1. rearranged form of bare monoclinic HfO2(001), after replacing 5.7 O per nm² by S, reaction O(surface) + 1/2 S2(g) → S(surface) + 1/2 O2(g), surface area of 1.05 nm² per cell: rev-vdW-DF2//r2SCAN+rVV10 (remark: not checked against measurements; a rebuilt layer, which a real surface needn't reach) mean differential reaction energy over the range from zero to this coverage 1.64 eV
2. a-In–Ga–Zn–O with cation ratio In:Ga:Zn = 3:1:2, O atom (bonded to 1 In, 1 Ga and 1 Zn at 1.85 to 2.06 Å), defect-free, melt-quenched sample 3: r2SCAN with semicore states (remark: such values missed their lab check; a learned potential made the glass) electric quadrupole coupling constant C_Q of the O-17 nucleus 5.16 MHz
3. gas-phase reaction Si(CH3)3(N(CH3)2) → Si(CH3)3(NCH3) + CH3: a collision-limit estimate on r2SCAN-D4//PBE0-D3(BJ) with Lindemann falloff (remark: not checked against measurements) log10 of an upper bound on the rate constant in s⁻¹ at 300 °C, in 100 Pa of N2 -8.8
4. Ge–Ge bond scission by OH⁻ in water for the germanium model cluster GeH(GeH3)2–GeH3, 1 M etchant, +3 explicit H2O, direct reaction, no adduct formed: PBE0-D3(BJ)/SMD//B3LYP-D4 (remark: this method missed its lab check) Gibbs free energy of association of the separated reactants into the reactant complex at 25 °C 29.0 kJ mol⁻¹, relative Gibbs energy ΔG of the intermediate (bond cleaved, incoming group bound to the central atom, 25 °C, separated reactants as zero) 93.7 kJ mol⁻¹, relative Gibbs energy of TS2 (hydrogen transfer, 25 °C, separated reactants as zero) 113.0 kJ mol⁻¹, product-complex free energy at 25 °C, referenced to the free reactants 51.9 kJ mol⁻¹
5. clean W(110), reaction MoCl5 → MoCl4* + Cl* at a full inhibitor layer of 1,3-diisopropylimidazol-2-ylidene (bound by IiPr → C9H15N2* + ½ H2; 1.3 per nm²), less one molecule per cell,, in-plane cell area 1.48 nm², pressure of the gas 10 Pa: transition-state theory on rev-vdW-DF2//r2SCAN+rVV10 (remark: not checked against measurements; from a constrained structure, not a true saddle; with estimated vibrations) lg(k_rev/s⁻¹), T = 400 °C 11.0, log10 of the reactive uptake coefficient at 400 °C 0.0
6. β-Si3N4(0001) with surface densities of 6.0 nm⁻² for NH2 and 6.0 nm⁻² for NH, band of the Si-N stretch of NH2 bonded to Si (mixed with the motion of the slab's own bonds; 2 modes per cell) at the reacting site after the step N-H* + MoCl5 → N-MoCl4* + HCl, in-plane cell area of 1.5 nm²: r2SCAN+rVV10 (remark: not checked against measurements; the product may have lower forms) infrared intensity per cell for polarization perpendicular to the surface 17 km/mol
7. single Rh adatom on Rh(211) with O preadsorbed at 7.5 × 10¹⁴ atoms/cm², in-plane cell area 1.07 nm²: rev-vdW-DF2 net QTAIM charge on the adsorbate 0.34 e, ΔΦ_ads 0.06 eV, wavenumber of the stiffest harmonic adsorbate mode 236 cm^-1
8. hydrogen transfer from adsorbed Si3H8 to the Si-terminated (10-11) surface of hexagonal MoSi2 to form adsorbed SiH3SiH2SiH2: harmonic transition-state theory on RPBE//rev-vdW-DF2 (remark: a bond is so stretched that an adsorbate may be little more than its pieces; the saddle has no imaginary mode on a rigid slab; the saddle is mainly another motion than the bond's breaking) common logarithm of the rate constant of the back reaction in s⁻¹ per site, at 300 °C and unit coverages 3.5